a-SiO<sub>2</sub> (4.1 OH/nm²), (cyclopentadienyl)tris(dimethylamido)hafnium adsorbed on a full inhibitor layer of butylphosphonic acid (bound by BuPO3H2 + OH* → PC4H10O3* + H2O; 3.4 per nm²), 1.45 nm² supercell / HSE06-D3(BJ)//r2SCAN+rVV10 (remark: not checked against measurements; one patch of a glass that a learned potential made; the slab has a lower form) / adsorption energy of the intact molecule, negative when bound: -0.86 eV
a-Si<sub>3</sub>N<sub>4</sub> slab terminated by NH<sub>2</sub> (4.3 nm⁻²) and NH (4.3 nm⁻²), Mo(C6H6)2 adsorbed, 1.16 nm² supercell / r2SCAN+rVV10 (remark: not checked against measurements; a structure isn't fully relaxed; one patch of a glass that a learned potential made; the slab has a lower form) / adsorption energy of the intact molecule, negative when bound: -0.83 eV
pristine Ru(0001), tricarbonyl(trimethylenemethane)ruthenium adsorbed on a full inhibitor layer of acetylacetone (enol) (bound by Hacac → C5H7O2* + ½ H2; 2.5 per nm²), less one molecule per cell,, 1.57 nm² supercell / optB88-vdW//r2SCAN+rVV10 (remark: not checked against measurements; it binds more strongly between the inhibitors) / adsorption energy of the intact molecule, negative when bound: -0.85 eV
pristine W(110), (cyclopentadienyl)tris(dimethylamido)hafnium adsorbed on a full inhibitor layer of butanoic acid (bound by nPrCOOH → C4H7O* + O* + ½ H2; 4.0 per nm²), 1.48 nm² supercell / optB88-vdW//r2SCAN+rVV10 (remark: not checked against measurements) / adsorption energy of the intact molecule, negative when bound: -1.33 eV